rock-salt TiC in Fm-3m, no. 225
functional: r²SCAN
remark: doubtful: it includes the strain energy of another functional's geometry
formation energy per atom: -1.04 eV atom⁻¹
experiment: formation enthalpy = -184.5 kJ/mol (298 K)